AlCl6Cs2Na in Fm-3m / DFT (LDA) / depth of absorption at 30.4 nm by TDDFT: 123.8 nm / depth of absorption at 58.4 nm by TDDFT: 10.7 nm / reflectance at 30.4 nm by TDDFT: 0.35 % / reflectance at 58.4 nm by TDDFT: 12.4 % / depth of absorption at 30.4 nm over that at 58.4 nm: 11.6
MoTaTc2 in Fm-3m / DFT (LDA) / depth of absorption at 30.4 nm by TDDFT: 6.1 nm / depth of absorption at 58.4 nm by TDDFT: 5.6 nm / reflectance at 30.4 nm by TDDFT: 3.66 % / reflectance at 58.4 nm by TDDFT: 35.6 %
KLaS4 in P4/nbm / DFT (LDA) / depth of absorption at 30.4 nm by TDDFT: 72.2 nm / depth of absorption at 58.4 nm by TDDFT: 12.2 nm / reflectance at 30.4 nm by TDDFT: 0.61 % / reflectance at 58.4 nm by TDDFT: 5.8 % / depth of absorption at 30.4 nm over that at 58.4 nm: 5.9
Cl6Cs2NaSb double perovskite / DFT (LDA) / depth of absorption at 30.4 nm by TDDFT: 135.0 nm / depth of absorption at 58.4 nm by TDDFT: 15.3 nm / reflectance at 30.4 nm by TDDFT: 0.26 % / reflectance at 58.4 nm by TDDFT: 6.6 % / depth of absorption at 30.4 nm over that at 58.4 nm: 8.8
BaCl3 in P21/m / DFT (LDA) / depth of absorption at 30.4 nm by TDDFT: 134.5 nm / depth of absorption at 58.4 nm by TDDFT: 7.7 nm / reflectance at 30.4 nm by TDDFT: 0.41 % / reflectance at 58.4 nm by TDDFT: 15.0 % / depth of absorption at 30.4 nm over that at 58.4 nm: 17.4
V4C3H in R-3m / DFT (LDA) / depth of absorption at 30.4 nm by TDDFT: 14.7 nm / depth of absorption at 58.4 nm by TDDFT: 6.1 nm / reflectance at 30.4 nm by TDDFT: 0.68 % / reflectance at 58.4 nm by TDDFT: 24.9 %
BCl4Cs in I41/amd / DFT (LDA) / depth of absorption at 30.4 nm by TDDFT: 176.5 nm / depth of absorption at 58.4 nm by TDDFT: 11.1 nm / reflectance at 30.4 nm by TDDFT: 0.35 % / reflectance at 58.4 nm by TDDFT: 7.8 % / depth of absorption at 30.4 nm over that at 58.4 nm: 15.9
Li2PbSiS4 in I-42m / DFT (LDA) / depth of absorption at 30.4 nm by TDDFT: 58.5 nm / depth of absorption at 58.4 nm by TDDFT: 18.3 nm / reflectance at 30.4 nm by TDDFT: 0.15 % / reflectance at 58.4 nm by TDDFT: 7.0 % / depth of absorption at 30.4 nm over that at 58.4 nm: 3.2
BaHfN2 in P4/nmm / DFT (LDA) / depth of absorption at 30.4 nm by TDDFT: 12.3 nm / depth of absorption at 58.4 nm by TDDFT: 7.1 nm / reflectance at 30.4 nm by TDDFT: 1.31 % / reflectance at 58.4 nm by TDDFT: 10.4 %
Mo3Rh in Pm-3n / DFT (LDA) / depth of absorption at 30.4 nm by TDDFT: 5.1 nm / depth of absorption at 58.4 nm by TDDFT: 5.0 nm / reflectance at 30.4 nm by TDDFT: 5.45 % / reflectance at 58.4 nm by TDDFT: 33.0 %
B3IrPt2 in P-3m1 / DFT (LDA) / depth of absorption at 30.4 nm by TDDFT: 13.7 nm / depth of absorption at 58.4 nm by TDDFT: 5.4 nm / reflectance at 30.4 nm by TDDFT: 2.2 % / reflectance at 58.4 nm by TDDFT: 28.7 %
GdP5 in P21/m / DFT (LDA) / depth of absorption at 30.4 nm by TDDFT: 54.4 nm / depth of absorption at 58.4 nm by TDDFT: 27.3 nm / reflectance at 30.4 nm by TDDFT: 0.45 % / reflectance at 58.4 nm by TDDFT: 5.7 % / depth of absorption at 30.4 nm over that at 58.4 nm: 2.0
Os5Re4Zr3 in P3m1 / DFT (LDA) / depth of absorption at 30.4 nm by TDDFT: 15.6 nm / depth of absorption at 58.4 nm by TDDFT: 5.7 nm / reflectance at 30.4 nm by TDDFT: 1.3 % / reflectance at 58.4 nm by TDDFT: 29.6 %
ClLiMgS in P4/mmm / DFT (LDA) / depth of absorption at 30.4 nm by TDDFT: 493.6 nm / depth of absorption at 58.4 nm by TDDFT: 15.7 nm / reflectance at 30.4 nm by TDDFT: 0.18 % / reflectance at 58.4 nm by TDDFT: 7.6 % / depth of absorption at 30.4 nm over that at 58.4 nm: 31.4
BBeRh in Pmn21 / DFT (LDA) / depth of absorption at 30.4 nm by TDDFT: 18.9 nm / depth of absorption at 58.4 nm by TDDFT: 7.7 nm / reflectance at 30.4 nm by TDDFT: 1.08 % / reflectance at 58.4 nm by TDDFT: 19.6 %
Li2UCl6 in P-31m / DFT (LDA) / depth of absorption at 30.4 nm by TDDFT: 77.6 nm / depth of absorption at 58.4 nm by TDDFT: 11.3 nm / reflectance at 30.4 nm by TDDFT: 0.40 % / reflectance at 58.4 nm by TDDFT: 7.6 % / depth of absorption at 30.4 nm over that at 58.4 nm: 6.8
LiRaCl3 in P4/mbm / DFT (LDA) / depth of absorption at 30.4 nm by TDDFT: 154.5 nm / depth of absorption at 58.4 nm by TDDFT: 7.8 nm / reflectance at 30.4 nm by TDDFT: 0.38 % / reflectance at 58.4 nm by TDDFT: 18.2 % / depth of absorption at 30.4 nm over that at 58.4 nm: 19.9
BEuPt4 in P6/mmm / DFT (LDA) / depth of absorption at 30.4 nm by TDDFT: 11.8 nm / depth of absorption at 58.4 nm by TDDFT: 6.2 nm / reflectance at 30.4 nm by TDDFT: 2.31 % / reflectance at 58.4 nm by TDDFT: 13.2 %
CaLiNSn in I4mm / DFT-r2SCAN / depth of absorption at 30.4 nm by TDDFT: 20.5 nm / depth of absorption at 58.4 nm by TDDFT: 38.7 nm / reflectance at 30.4 nm by TDDFT: 0.75 % / reflectance at 58.4 nm by TDDFT: 0.40 %
Mo2Ir6B in P-3m1 / DFT-r2SCAN / depth of absorption at 30.4 nm by TDDFT: 9.1 nm / depth of absorption at 58.4 nm by TDDFT: 3.9 nm / reflectance at 30.4 nm by TDDFT: 2.59 % / reflectance at 58.4 nm by TDDFT: 36.6 %
aluminium diboride in P6/mmm / DFT-r2SCAN / depth of absorption at 30.4 nm by TDDFT: 75.4 nm / depth of absorption at 58.4 nm by TDDFT: 11.5 nm / reflectance at 30.4 nm by TDDFT: 0.76 % / reflectance at 58.4 nm by TDDFT: 31.8 %
lithium aluminium oxide in P63mc / DFT (LDA) / depth of absorption at 30.4 nm by TDDFT: 26.5 nm / depth of absorption at 58.4 nm by TDDFT: 5.6 nm / reflectance at 30.4 nm by TDDFT: 0.71 % / reflectance at 58.4 nm by TDDFT: 30.2 %
HfReN in P4/nmm / DFT (LDA) / depth of absorption at 30.4 nm by TDDFT: 8.3 nm / depth of absorption at 58.4 nm by TDDFT: 5.7 nm / reflectance at 30.4 nm by TDDFT: 2.34 % / reflectance at 58.4 nm by TDDFT: 25.3 %
MgBeCl4 in I-4 / DFT (LDA) / depth of absorption at 30.4 nm by TDDFT: 387.0 nm / depth of absorption at 58.4 nm by TDDFT: 12.7 nm / reflectance at 30.4 nm by TDDFT: 0.25 % / reflectance at 58.4 nm by TDDFT: 7.6 % / depth of absorption at 30.4 nm over that at 58.4 nm: 30.5
Tc2C in P-31m / DFT (LDA) / depth of absorption at 30.4 nm by TDDFT: 12.4 nm / depth of absorption at 58.4 nm by TDDFT: 4.6 nm / reflectance at 30.4 nm by TDDFT: 0.94 % / reflectance at 58.4 nm by TDDFT: 32.5 %
epsilon-Hf3N2 / DFT (LDA) / depth of absorption at 30.4 nm by TDDFT: 5.6 nm / depth of absorption at 58.4 nm by TDDFT: 10.1 nm / reflectance at 30.4 nm by TDDFT: 4.6 % / reflectance at 58.4 nm by TDDFT: 14.8 %
Gd2LiS3 in C2/c / DFT (LDA) / depth of absorption at 30.4 nm by TDDFT: 25.5 nm / depth of absorption at 58.4 nm by TDDFT: 20.4 nm / reflectance at 30.4 nm by TDDFT: 0.72 % / reflectance at 58.4 nm by TDDFT: 2.8 % / depth of absorption at 30.4 nm over that at 58.4 nm: 1.3
Cs2SCl6 in Fm-3m / DFT (LDA) / depth of absorption at 30.4 nm by TDDFT: 157.8 nm / depth of absorption at 58.4 nm by TDDFT: 9.5 nm / reflectance at 30.4 nm by TDDFT: 0.42 % / reflectance at 58.4 nm by TDDFT: 14.0 % / depth of absorption at 30.4 nm over that at 58.4 nm: 16.6
silicon diphosphide in Pnnm / DFT (LDA) / depth of absorption at 30.4 nm by TDDFT: 236.0 nm / depth of absorption at 58.4 nm by TDDFT: 27.5 nm / reflectance at 30.4 nm by TDDFT: 0.35 % / reflectance at 58.4 nm by TDDFT: 18.7 % / depth of absorption at 30.4 nm over that at 58.4 nm: 8.6
caesium aluminium hydride in I41/amd / DFT (LDA) / depth of absorption at 30.4 nm by TDDFT: 153.1 nm / depth of absorption at 58.4 nm by TDDFT: 21.4 nm / reflectance at 30.4 nm by TDDFT: 0.18 % / reflectance at 58.4 nm by TDDFT: 3.6 % / depth of absorption at 30.4 nm over that at 58.4 nm: 7.2
tetratantalum hafnium pentacarbide in I4/mmm / DFT (LDA) / depth of absorption at 30.4 nm by TDDFT: 6.4 nm / depth of absorption at 58.4 nm by TDDFT: 7.3 nm / reflectance at 30.4 nm by TDDFT: 3.49 % / reflectance at 58.4 nm by TDDFT: 29.2 %
Os4ThU in F-43m / DFT-r2SCAN / depth of absorption at 30.4 nm by TDDFT: 20.2 nm / depth of absorption at 58.4 nm by TDDFT: 5.0 nm / reflectance at 30.4 nm by TDDFT: 1.94 % / reflectance at 58.4 nm by TDDFT: 21.9 %